Crystal & Space group & Case & Functional & Remark & ΔE_sub [eV] \\
\hline
Sn3Pd2RhY3 & P31m & Ge(Sn) center, 1 in every 9 substituted & PET-MAD-S 1.6 (machine-learned potential) & - & 0.18 \\
Cu4MgCa2 & I4/mcm & Cd(Mg) center, 1 in every 4 substituted & PBEsol & - & 0.14 \\
SrBa & P6_3/mmc & K(Ba) center, 1 in every 18 substituted & PET-MAD-S 1.6 (machine-learned potential) & - & 0.33 \\
Ba3Cr2S6 & R-3c & La substituting for Ba, 1 in 12 & HSE06 & not the ground state; doubtful: it includes the strain energy of another functional's geometry & -0.96 \\